Q: What does r2SCAN-D4//ωB97X-D3(BJ) give for the reactant complex (RC) for the ligand-exchange reaction AlH(CH3)2 + SiH2I2 → Al(CH3)2I + SiH3I in the gas phase (singlet) (remark: not checked against measurements)?
A: The enthalpy relative to the separated reactants at 298 K is -30.7 kJ mol⁻¹.